Calculated properties

| Compound | Space group | Case | Method | Computed VBM–CBM gap [eV] |
|---|---|---|---|---|
| CoNiCu2 | #187 | (11-20) face, d_slab = 4.9 Å | HISS | 0.0 |